r2SCAN+U gives Ca2Co3O8 [P-1, No. 2] a Nv at 300 K of 1.1e+20 cm⁻³, an energy separation to the next valence band of the same spin of 0.10 eV and an energy separation between the spin-up and spin-down valence-band maxima of 0.14 eV.
r2SCAN+U predicts that Sr6Fe5O15 [P1, No. 1] has a Nv at 300 K of 4.1e+20 cm⁻³, an energy separation to the next valence band of the same spin of 0.04 eV and an energy separation between the spin-up and spin-down valence-band maxima of 0.04 eV.
r2SCAN+U predicts that double perovskite Ca2CrSbO6 has a Nv at 300 K of 1.3e+20 cm⁻³, an energy separation to the next valence band of the same spin of 0.00 eV and an energy separation between the spin-up and spin-down valence-band maxima of 1.30 eV.
r2SCAN+U predicts that CaLaFeWO6 [P1, No. 1] has a Nv at 300 K of 2e+20 cm⁻³, an energy separation to the next valence band of the same spin of 0.58 eV and an energy separation between the spin-up and spin-down valence-band maxima of 0.06 eV.
r2SCAN+U+rVV10 gives RbGeVI6 [P312] a Nv at 300 K of 7.8e+19 cm⁻³, an energy separation to the next valence band of the same spin of 0.54 eV and an energy separation between the spin-up and spin-down valence-band maxima of 0.23 eV.
r2SCAN+rVV10 predicts that GdAtBr2 [C2/m, No. 12] has a Nv at 300 K of 7.9e+19 cm⁻³ and an energy separation to the next valence band of the same spin of 0.07 eV.
r2SCAN+U gives RaV2(P2O7)2 [P-1] a Nv at 300 K of 2.4e+20 cm⁻³, an energy separation to the next valence band of the same spin of 0.12 eV and an energy separation between the spin-up and spin-down valence-band maxima of 1.85 eV.
r2SCAN+rVV10 gives Am2AtBr3 [P63mc, No. 186] a Nv at 300 K of 1.6e+20 cm⁻³, an energy separation to the next valence band of the same spin of 0.00 eV and an energy separation between the spin-up and spin-down valence-band maxima of 2.50 eV.
r²SCAN predicts that Ba2Gd(CO3)2F3 [Pbcn, No. 60] has a Nv at 300 K of 1.7e+21 cm⁻³, an energy separation to the next valence band of the same spin of 0.00 eV and an energy separation between the spin-up and spin-down valence-band maxima of 0.07 eV.
r2SCAN+U predicts that NaCrHf2F11 [P-1, No. 2] has a Nv at 300 K of 1.3e+21 cm⁻³ and an energy separation to the next valence band of the same spin of 0.94 eV.
r2SCAN+rVV10 predicts that RbLiPuCl6 [P-31c, No. 163] has a Nv at 300 K of 4.9e+20 cm⁻³, an energy separation to the next valence band of the same spin of 0.00 eV and an energy separation between the spin-up and spin-down valence-band maxima of 0.76 eV.
r2SCAN+U gives K2PbNi(NO2)6 [Fm-3, No. 202] a Nv at 300 K of 1.1e+20 cm⁻³, an energy separation to the next valence band of the same spin of 0.17 eV and an energy separation between the spin-up and spin-down valence-band maxima of 0.61 eV.
r2SCAN+U predicts that ZnCr2SnO6 [R3, No. 146] has a Nv at 300 K of 4.6e+20 cm⁻³, an energy separation to the next valence band of the same spin of 0.04 eV and an energy separation between the spin-up and spin-down valence-band maxima of 1.02 eV.
r2SCAN+U+rVV10 predicts that KVCl4 [I-4, No. 82] has a Nv at 300 K of 4.6e+20 cm⁻³, an energy separation to the next valence band of the same spin of 0.08 eV and an energy separation between the spin-up and spin-down valence-band maxima of 1.63 eV.
r2SCAN+U predicts that AcAl2CrO6 [C2/c, No. 15] has a Nv at 300 K of 6.4e+20 cm⁻³, an energy separation to the next valence band of the same spin of 0.00 eV and an energy separation between the spin-up and spin-down valence-band maxima of 0.92 eV.
r²SCAN gives CsNp(AsO4)2 [P-3, No. 147] a Nv at 300 K of 1.1e+21 cm⁻³, an energy separation to the next valence band of the same spin of 0.35 eV and an energy separation between the spin-up and spin-down valence-band maxima of 1.04 eV.